First-principles data

rhombohedral Li1 Mn1 Na1 O8 Ta3 [No. 160] by PBE (remark: doubtful: it includes the strain energy of another functional's geometry) → ΔE_mix vs. R3m Li2MnTa3O8 and R3m Na2MnTa3O8 1.729 meV atom⁻¹